DFT results

We ran r2SCAN on Mg2BN2Br in C2/c and found that its highest polar longitudinal frequency is 1832 cm-1.
We ran r2SCAN on monoclinic CuScSeS in #12 and found that its highest polar longitudinal frequency is 342 cm-1.
When monoclinic EuPS3 in #14 is calculated with r2SCAN and HSE06, the highest polar longitudinal frequency is 617 cm-1.
We ran r2SCAN+U and HSE06 on monoclinic Ba2CoRuO6 in #12 and found that its highest polar longitudinal frequency is 715 cm-1.
We ran r2SCAN on PbCu2O2 in C2/c and found that its highest polar longitudinal frequency is 626 cm-1.
We ran r2SCAN and HSE06 on GaRuF6 in R-3 and found that its highest polar longitudinal frequency is 655 cm-1.
We ran r2SCAN and r2SCAN+rVV10 on tetragonal TlCl2 in #88 and found that its highest polar longitudinal frequency is 295 cm-1.
We ran r2SCAN on SiO2 in C2221 and found that its highest polar longitudinal frequency is 1283 cm-1.
When scheelite-type LuVO4 in I41/a is calculated with r2SCAN, the highest polar longitudinal frequency is 915 cm-1.
When cubic Ca2Ta2O7 in #227 is calculated with r2SCAN, the highest polar longitudinal frequency is 779 cm-1.
When cubic SrCaAuBi in #216 is calculated with r2SCAN and r2SCAN+rVV10, the highest polar longitudinal frequency is 157 cm-1.
When orthorhombic Ta3N5 is calculated with r2SCAN, the highest polar longitudinal frequency is 954 cm-1.
We ran r2SCAN and HSE06 on monoclinic Gd(SO4)(OH) in #14 and found that its highest polar longitudinal frequency is 3679 cm-1.
When triclinic CsHS2O7 in #2 is calculated with r2SCAN, the highest polar longitudinal frequency is 2875 cm-1.
We ran r2SCAN and r2SCAN+rVV10 on orthorhombic PrLuSe3 in #63 and found that its highest polar longitudinal frequency is 235 cm-1.
We ran r2SCAN on B6As in R-3m and found that its highest polar longitudinal frequency is 984 cm-1.
When Mg3Ni5O8 in R-3m is calculated with r2SCAN+U and HSE06, the highest polar longitudinal frequency is 647 cm-1.
When rhombohedral KNiP3O9 in #146 is calculated with r2SCAN+U and HSE06, the highest polar longitudinal frequency is 1322 cm-1.
We ran r2SCAN and r2SCAN+rVV10 on 2H-WS2 in #194 and found that its highest polar longitudinal frequency is 438 cm-1.
When monoclinic YMoN3 in #11 is calculated with r2SCAN, the highest polar longitudinal frequency is 998 cm-1.
When monoclinic Ba2Mg3H10 in #12 is calculated with r2SCAN, the highest polar longitudinal frequency is 1412 cm-1.
When KNaFeSi4O10 in P-1 is calculated with r2SCAN+U and HSE06, the highest polar longitudinal frequency is 1183 cm-1.
When Na4Cd2Si3O10 in C2/c is calculated with r2SCAN, the highest polar longitudinal frequency is 1071 cm-1.
We ran r2SCAN on tetragonal Na2SrP4O12 in #125 and found that its highest polar longitudinal frequency is 1349 cm-1.
When orthorhombic SrGeO3 in #19 is calculated with r2SCAN, the highest polar longitudinal frequency is 854 cm-1.
When monoclinic Bi2InO4F in #12 is calculated with r2SCAN, the highest polar longitudinal frequency is 542 cm-1.
When LiYS2 in R-3m is calculated with r2SCAN, the highest polar longitudinal frequency is 361 cm-1.
When rhombohedral K7Ta(SO4)6 in #148 is calculated with r2SCAN, the highest polar longitudinal frequency is 1266 cm-1.
When Sr2ScGaS5 in Cmc21 is calculated with r2SCAN, the highest polar longitudinal frequency is 408 cm-1.
When Ba2P2Se6 in P21/c is calculated with r2SCAN and r2SCAN+rVV10, the highest polar longitudinal frequency is 478 cm-1.
When orthorhombic BaPdS2 in #63 is calculated with r2SCAN and r2SCAN+rVV10, the highest polar longitudinal frequency is 334 cm-1.
We ran r2SCAN on trigonal TlNO2 in #152 and found that its highest polar longitudinal frequency is 1322 cm-1.